Relaxed structures from a DFT study of C on In's site at the In core of the 90° Shockley partial in InP (F-43m)

They can include metastable forms and reference structures, such as a clean host or a free molecule. Learned potentials proposed many of the starting structures, and made any amorphous part.

The defect in the dipole's cell (CIn287P288, charge +1), relaxed in r2SCAN:
576
Lattice="20.4103 -20.5032 0.021 22.9027 20.5032 -0.0398 0 0 16.707" pbc="T T T"
In 23.615 -16.652 0.012
P 11.421 -10.662 0.021
P 28.304 -7.271 -0.002
In 30.709 -6.453 0.021
In 8.95 -6.366 0.013
P 30.785 -3.884 0.007
P 37.692 -3.94 -0.003
P 8.835 -3.805 0.012
In 3.955 -2.98 0.008
In 1.108 0.435 0.006
In 8.255 0.416 0.037
C 15.064 0.684 0.029
P 15.001 2.52 -0.011
P 36.881 2.938 -0.008
In 17.293 3.765 -0.012
In 24.507 3.868 -0.017
P 17.409 6.334 0
P 24.609 6.423 -0.009
P 31.889 6.36 0.038
In 19.801 7.228 -0.009
In 27.03 7.266 -0.002
In 34.311 7.255 -0.007
P 12.661 9.741 -0.013
P 19.826 9.79 0.001
P 27.058 9.829 -0.007
In 15.046 10.605 0.029
In 22.221 10.674 -0.011
In 29.476 10.687 0.006
P 22.174 13.236 -0.017
P 29.44 13.252 -0.015
In 17.391 14.014 -0.006
In 24.578 14.098 -0.022
In 19.635 17.491 -0.032
P 3.538 -0.44 0.076
In 31.874 3.779 0.111
P 15.007 13.153 0.085
In 33.186 -3.099 0.286
P 33.933 -0.625 0.899
P 15.661 -0.136 1.576
P 36.005 -0.635 1.742
In 11.631 0.609 1.771
P 12.728 -3.714 1.917
In 15.199 -2.754 1.921
In 12.669 -6.302 2.024
P 30.054 -0.509 2.006
In 18.161 0.448 2.014
In 25.396 0.445 1.992
In 40.847 0.453 2.04
P 11.402 3.087 2.018
In 13.86 3.737 1.996
In 6.754 3.897 2.045
P 13.873 6.305 2.029
In 9.059 7.279 2.029
In 23.219 17.511 2.049
P 22.842 20.06 2.049
P 17.625 -17.5 2.09
In 20.033 -16.634 2.096
P 19.908 -14.078 2.095
P 27.081 -14.063 2.07
In 15.032 -13.255 2.099
In 22.317 -13.232 2.093
P 15.038 -10.672 2.094
P 22.284 -10.676 2.088
P 29.452 -10.686 2.075
In 31.871 -9.931 2.085
In 10.216 -9.762 2.114
In 17.461 -9.797 2.096
In 24.685 -9.819 2.088
P 31.852 -7.391 2.09
P 24.722 -7.265 2.085
P 10.227 -7.172 2.1
P 17.516 -7.224 2.095
In 19.951 -6.392 2.087
In 27.124 -6.426 2.084
P 27.23 -3.868 2.074
P 5.215 -3.813 2.108
P 20.105 -3.834 2.093
In 29.629 -3.052 2.092
In 36.514 -3.149 2.1
In 22.532 -2.965 2.076
In 7.633 -2.916 2.139
P 22.954 -0.426 2.059
In 4.8 0.435 2.132
P 4.394 2.979 2.076
P 18.522 2.985 2.07
P 25.72 2.991 2.061
In 35.548 3.724 2.079
In 28.174 3.821 2.072
In 20.915 3.86 2.071
P 35.512 6.323 2.069
P 21.008 6.412 2.081
P 28.25 6.39 2.08
In 16.246 7.218 2.076
In 30.682 7.239 2.13
In 23.41 7.282 2.078
P 16.241 9.765 2.107
P 23.437 9.84 2.079
P 30.708 9.822 2.095
In 18.63 10.639 2.087
In 25.848 10.698 2.078
P 18.581 13.195 2.09
P 25.81 13.26 2.07
In 20.965 14.078 2.074
In 28.224 14.127 2.076
P 20.834 16.636 2.056
In 34.228 -6.556 2.219
P 7.273 -0.369 2.247
P 33.039 2.88 2.249
P 34.168 -4.016 2.406
In 32.355 0.409 2.65
P 12.356 -0.475 3.926
In 28.835 0.419 4.041
In 37.085 0.428 3.991
In 14.736 0.479 4.017
P 13.86 -7.155 4.147
In 16.287 -6.259 4.131
P 16.374 -3.654 4.084
In 11.607 -2.958 4.089
P 26.447 -0.443 4.131
P 39.566 -0.437 4.057
In 21.733 0.445 4.136
P 14.964 3.007 4.15
P 36.853 2.973 4.149
In 39.29 3.849 4.131
In 24.509 3.854 4.149
P 10.267 6.487 4.116
In 12.696 7.202 4.124
P 24.434 16.652 4.142
In 19.636 17.525 4.132
P 21.226 -17.509 4.183
In 23.626 -16.653 4.187
P 16.277 -14.092 4.181
P 23.505 -14.1 4.182
In 18.694 -13.224 4.182
In 25.9 -13.248 4.177
P 11.426 -10.669 4.193
P 18.672 -10.66 4.18
P 25.855 -10.698 4.175
In 28.253 -9.878 4.169
In 21.091 -9.818 4.177
In 13.838 -9.748 4.17
P 21.138 -7.26 4.174
P 28.252 -7.337 4.173
In 30.669 -6.613 4.185
In 23.547 -6.4 4.171
In 9.02 -6.254 4.195
P 30.646 -4.087 4.164
P 37.704 -3.913 4.201
P 23.688 -3.845 4.166
P 9.042 -3.643 4.2
In 3.933 -2.986 4.187
In 26.095 -2.99 4.161
In 18.883 -2.939 4.153
P 3.549 -0.441 4.174
P 19.267 -0.404 4.159
In 1.138 0.442 4.15
P 29.365 2.94 4.183
P 22.087 2.988 4.156
P 7.882 3.096 4.152
In 17.369 3.848 4.156
In 10.255 3.963 4.164
P 17.42 6.398 4.177
P 24.618 6.417 4.159
P 31.886 6.352 4.242
In 34.315 7.243 4.163
In 19.817 7.255 4.17
In 27.038 7.276 4.163
P 12.663 9.754 4.152
P 19.832 9.808 4.174
P 27.079 9.847 4.162
In 15.056 10.59 4.203
In 22.227 10.679 4.169
In 29.5 10.727 4.174
P 22.174 13.236 4.162
P 29.501 13.31 4.158
In 17.394 14.032 4.184
In 24.575 14.095 4.157
In 31.857 3.771 4.331
P 15.029 13.131 4.258
In 8.364 0.581 4.402
In 32.93 -3.137 4.486
P 32.257 -0.646 5.126
In 10.849 0.587 5.702
P 30.178 -0.648 5.949
P 36.127 -0.505 6.137
In 40.82 0.44 6.147
P 17.497 -7.176 6.223
P 20.081 -3.823 6.237
In 29.591 -3.145 6.241
In 22.514 -2.965 6.246
P 22.907 -0.425 6.231
In 25.33 0.458 6.232
P 11.449 3.032 6.189
P 25.691 3 6.248
In 20.908 3.846 6.246
In 28.133 3.849 6.241
P 13.85 6.406 6.241
In 9.075 7.275 6.227
In 23.413 7.269 6.248
P 25.801 13.243 6.243
In 20.973 14.096 6.247
In 28.214 14.103 6.242
P 20.833 16.656 6.225
In 23.22 17.528 6.227
P 22.853 20.08 6.193
P 17.601 -17.508 6.262
In 20.016 -16.643 6.27
P 19.898 -14.082 6.275
P 27.09 -14.067 6.275
In 15.074 -13.204 6.268
In 22.31 -13.239 6.272
P 22.275 -10.681 6.27
P 29.459 -10.687 6.258
P 15.052 -10.633 6.256
In 31.876 -9.92 6.269
In 10.218 -9.768 6.281
In 17.466 -9.752 6.25
In 24.678 -9.827 6.263
P 31.857 -7.375 6.29
P 24.707 -7.274 6.264
P 10.229 -7.179 6.279
In 27.112 -6.455 6.265
In 19.94 -6.379 6.251
In 12.667 -6.296 6.265
P 27.193 -3.902 6.262
P 5.195 -3.846 6.265
P 12.738 -3.707 6.272
In 36.508 -3.055 6.273
In 7.603 -2.928 6.276
In 15.242 -2.87 6.268
P 6.996 -0.435 6.325
P 15.635 -0.333 6.309
In 4.624 0.43 6.301
In 18.108 0.442 6.284
P 4.382 2.987 6.261
P 18.501 2.982 6.257
In 35.642 3.849 6.279
In 6.753 3.888 6.266
In 13.836 3.861 6.256
P 21.009 6.404 6.256
P 28.236 6.41 6.26
P 35.562 6.412 6.254
In 16.245 7.244 6.271
In 30.667 7.263 6.305
P 16.248 9.79 6.295
P 23.437 9.828 6.254
P 30.703 9.838 6.269
In 18.64 10.648 6.264
In 25.848 10.682 6.251
P 18.595 13.198 6.264
In 34.242 -6.546 6.362
P 33.225 2.937 6.43
P 34.195 -4.001 6.481
In 33.846 0.458 6.82
P 10.573 -0.442 8.061
P 26.625 -0.433 8.246
In 29.12 0.427 8.186
In 37.363 0.405 8.171
In 25.9 -13.203 8.35
P 25.881 -10.654 8.349
In 28.287 -9.826 8.346
P 13.891 -7.211 8.331
P 21.122 -7.24 8.349
In 23.538 -6.389 8.348
In 16.323 -6.348 8.346
P 16.457 -3.787 8.34
P 23.68 -3.828 8.34
In 18.917 -2.968 8.343
In 26.094 -2.961 8.337
In 11.266 -2.914 8.269
P 19.337 -0.436 8.331
P 39.751 -0.448 8.282
In 21.752 0.446 8.321
P 36.883 2.941 8.346
P 7.937 2.981 8.329
P 22.081 2.992 8.34
P 29.396 2.969 8.308
P 15.028 3.1 8.348
In 10.297 3.886 8.291
In 24.498 3.866 8.337
In 39.294 3.866 8.325
P 10.265 6.431 8.304
P 24.606 6.421 8.345
In 12.665 7.241 8.332
In 19.847 7.286 8.347
In 34.31 7.255 8.346
P 12.659 9.777 8.341
P 27.056 9.826 8.346
In 22.242 10.696 8.343
P 29.438 13.246 8.339
P 22.184 13.253 8.337
In 17.394 14.024 8.348
In 24.587 14.107 8.332
P 24.451 16.664 8.315
In 19.638 17.497 8.321
P 21.216 -17.51 8.359
In 23.612 -16.649 8.365
P 16.28 -14.074 8.362
P 23.514 -14.091 8.358
In 18.693 -13.196 8.36
P 11.419 -10.663 8.376
P 18.656 -10.624 8.353
In 13.841 -9.784 8.353
In 21.083 -9.802 8.353
P 28.31 -7.274 8.353
In 30.719 -6.469 8.375
In 8.948 -6.373 8.37
P 30.791 -3.897 8.361
P 37.695 -3.932 8.351
P 8.849 -3.816 8.371
In 3.958 -2.978 8.362
P 3.533 -0.438 8.422
In 1.107 0.437 8.357
In 8.182 0.409 8.402
In 17.402 3.909 8.351
P 17.454 6.447 8.358
P 31.887 6.359 8.39
In 27.027 7.264 8.351
P 19.847 9.835 8.355
In 15.051 10.619 8.384
In 29.474 10.682 8.36
P 15.011 13.166 8.439
In 14.571 0.594 8.547
In 31.871 3.777 8.463
In 33.189 -3.103 8.639
P 33.935 -0.627 9.252
In 12.088 0.581 9.83
P 36.007 -0.633 10.095
P 12.752 -3.704 10.292
P 30.052 -0.512 10.35
In 25.382 0.446 10.337
P 17.626 -17.498 10.443
In 20.032 -16.629 10.448
P 19.908 -14.072 10.441
P 27.09 -14.064 10.425
In 22.318 -13.229 10.443
P 15.036 -10.665 10.448
P 22.283 -10.671 10.436
P 29.457 -10.688 10.433
In 24.686 -9.817 10.437
P 24.719 -7.262 10.431
In 19.933 -6.383 10.444
In 27.122 -6.426 10.433
In 12.669 -6.285 10.387
P 27.227 -3.868 10.421
P 20.079 -3.823 10.449
In 29.628 -3.057 10.44
In 22.513 -2.959 10.43
In 15.274 -2.883 10.436
P 22.935 -0.421 10.402
In 40.852 0.455 10.396
P 4.39 2.98 10.427
P 11.439 3.022 10.373
P 18.523 2.987 10.436
P 25.717 2.991 10.412
In 35.548 3.725 10.432
In 28.171 3.821 10.423
In 6.753 3.894 10.39
In 13.797 3.933 10.404
In 20.917 3.859 10.435
P 35.512 6.325 10.422
P 21.015 6.414 10.437
P 28.249 6.39 10.434
P 13.855 6.46 10.44
In 9.073 7.277 10.384
In 16.259 7.259 10.447
In 23.415 7.282 10.436
P 23.441 9.841 10.434
P 30.709 9.822 10.449
In 18.641 10.661 10.445
In 25.851 10.698 10.434
P 18.587 13.213 10.446
P 25.81 13.26 10.425
In 20.972 14.088 10.428
In 28.225 14.125 10.43
P 20.837 16.645 10.41
In 23.222 17.516 10.403
P 22.85 20.065 10.406
In 15.032 -13.249 10.452
In 31.879 -9.941 10.462
In 10.216 -9.761 10.47
In 17.452 -9.77 10.455
P 31.857 -7.398 10.454
P 10.232 -7.173 10.456
P 17.49 -7.189 10.471
P 5.217 -3.817 10.461
In 36.516 -3.148 10.455
In 7.639 -2.924 10.494
In 4.774 0.435 10.49
In 18.274 0.434 10.463
In 30.682 7.238 10.484
P 16.252 9.802 10.469
In 34.231 -6.555 10.577
P 7.228 -0.385 10.611
P 15.889 -0.398 10.57
P 33.039 2.88 10.6
P 34.17 -4.016 10.762
In 32.353 0.409 10.997
P 12.362 -0.429 12.237
In 37.085 0.428 12.345
P 39.566 -0.436 12.41
In 28.835 0.419 12.384
In 10.263 3.945 12.449
P 21.225 -17.509 12.535
In 23.625 -16.654 12.539
P 16.277 -14.093 12.533
P 23.505 -14.1 12.532
In 18.694 -13.225 12.53
In 25.9 -13.248 12.525
P 11.427 -10.669 12.549
P 18.672 -10.66 12.526
P 25.854 -10.698 12.525
In 28.252 -9.877 12.521
In 21.09 -9.818 12.526
In 13.837 -9.746 12.528
P 21.137 -7.259 12.521
P 28.251 -7.336 12.524
P 13.862 -7.155 12.51
In 30.668 -6.612 12.541
In 23.546 -6.399 12.519
In 9.028 -6.241 12.546
P 30.645 -4.087 12.516
P 23.687 -3.843 12.51
In 3.932 -2.987 12.537
In 26.094 -2.987 12.508
In 11.638 -2.888 12.454
In 18.889 -2.94 12.538
P 3.554 -0.44 12.548
P 26.447 -0.441 12.473
In 1.142 0.442 12.514
In 21.792 0.444 12.53
P 29.366 2.94 12.532
P 14.953 2.988 12.479
P 22.101 2.992 12.517
P 36.853 2.973 12.502
P 7.88 3.094 12.499
In 17.35 3.836 12.523
In 39.29 3.848 12.484
In 24.518 3.859 12.505
P 17.42 6.39 12.533
P 24.623 6.421 12.518
P 10.266 6.476 12.478
In 34.315 7.244 12.517
In 19.814 7.253 12.523
In 27.042 7.28 12.519
P 12.661 9.753 12.549
P 19.832 9.806 12.528
P 27.083 9.85 12.518
In 22.227 10.679 12.523
In 29.504 10.732 12.528
P 22.174 13.236 12.516
P 29.508 13.315 12.512
In 17.394 14.032 12.542
In 24.575 14.095 12.51
P 24.434 16.652 12.495
In 19.636 17.525 12.487
In 16.292 -6.274 12.571
P 37.704 -3.913 12.557
P 16.386 -3.68 12.624
P 9.062 -3.632 12.552
P 19.356 -0.418 12.591
P 31.887 6.352 12.595
In 12.691 7.2 12.57
In 15.054 10.59 12.569
P 15.029 13.131 12.619
In 14.716 0.451 12.712
In 8.338 0.574 12.737
In 31.857 3.771 12.682
In 32.929 -3.136 12.839
P 32.256 -0.645 13.475
In 10.841 0.612 13.962
P 30.177 -0.643 14.298
P 36.125 -0.507 14.49
In 40.818 0.438 14.502
P 11.411 3.035 14.523
P 17.601 -17.511 14.616
In 20.017 -16.648 14.622
P 19.898 -14.088 14.623
P 27.082 -14.068 14.629
In 15.074 -13.211 14.622
In 22.309 -13.243 14.621
P 22.275 -10.684 14.618
P 29.452 -10.686 14.614
P 15.054 -10.642 14.609
In 31.866 -9.91 14.644
In 10.22 -9.762 14.635
In 17.477 -9.787 14.614
In 24.676 -9.828 14.611
P 24.707 -7.274 14.611
P 10.234 -7.171 14.632
P 17.527 -7.222 14.609
In 27.111 -6.453 14.614
In 19.959 -6.391 14.612
In 12.672 -6.286 14.622
P 27.192 -3.9 14.609
P 5.191 -3.846 14.616
P 20.112 -3.838 14.6
P 12.73 -3.694 14.644
In 29.588 -3.139 14.589
In 36.506 -3.057 14.628
In 22.537 -2.971 14.605
In 7.6 -2.938 14.609
P 22.964 -0.434 14.608
In 25.37 0.46 14.593
P 4.382 2.984 14.615
P 18.513 2.98 14.61
P 25.703 3.004 14.603
In 13.846 3.664 14.64
In 35.641 3.846 14.632
In 6.752 3.888 14.608
In 20.912 3.851 14.602
In 28.142 3.852 14.594
P 13.872 6.256 14.645
P 21.008 6.405 14.609
P 28.242 6.414 14.614
P 35.561 6.409 14.607
In 16.232 7.204 14.632
In 9.063 7.274 14.573
In 23.411 7.271 14.605
P 23.435 9.829 14.609
P 30.706 9.843 14.623
In 18.63 10.627 14.62
In 25.846 10.683 14.606
P 18.59 13.181 14.619
P 25.8 13.243 14.597
In 20.967 14.087 14.602
In 28.214 14.103 14.593
P 20.83 16.648 14.579
In 23.217 17.523 14.581
P 22.851 20.076 14.551
P 31.851 -7.368 14.653
In 34.239 -6.545 14.72
P 7.026 -0.439 14.702
In 4.644 0.429 14.673
In 18.126 0.446 14.679
In 30.671 7.267 14.659
P 16.24 9.755 14.653
P 34.191 -4 14.837
In 15.195 -2.763 14.773
P 33.224 2.937 14.782
P 15.602 -0.136 15.158
In 33.844 0.458 15.172
P 10.728 -0.409 16.398
In 29.135 0.429 16.543
In 37.36 0.403 16.523
In 11.25 -2.929 16.626
P 39.747 -0.454 16.635
P 26.647 -0.434 16.612
In 10.264 3.911 16.6
P 21.218 -17.512 16.713
P 16.28 -14.081 16.715
P 23.508 -14.093 16.712
In 18.698 -13.218 16.715
In 25.891 -13.202 16.701
P 18.67 -10.653 16.711
P 25.873 -10.654 16.702
In 13.845 -9.792 16.705
In 21.09 -9.814 16.708
In 28.278 -9.824 16.698
P 21.14 -7.254 16.705
P 13.898 -7.218 16.68
In 16.333 -6.369 16.702
In 23.551 -6.396 16.704
P 16.5 -3.81 16.702
P 23.699 -3.835 16.697
In 18.955 -2.966 16.697
In 26.108 -2.962 16.693
P 19.393 -0.44 16.694
In 21.793 0.447 16.682
P 7.926 2.978 16.682
P 22.092 2.994 16.691
P 29.4 2.971 16.663
In 39.292 3.861 16.679
P 10.258 6.444 16.656
In 12.678 7.198 16.678
P 24.448 16.657 16.669
